amorphous In-Ga-Zn-O (In:Ga:Zn = 1:4:1), O atom (bonded to 2 In and 1 Ga; to 2 In and 2 Ga without the defect; 2.41 Å from the defect) at an O vacancy holding one H (charge +1; as H on metal; the missing O was bonded to 1 In and 2 Ga; nearest metals Ga at 1.7 Å, Ga at 1.9 Å, In at 2.2 Å, Ga at 3.4 Å and In at 3.4 Å) / HSE06 on r2SCAN geometries (remark: such values missed their lab check; a learned potential made the glass) / NQCC C_Q for ¹⁷O 4.76 MHz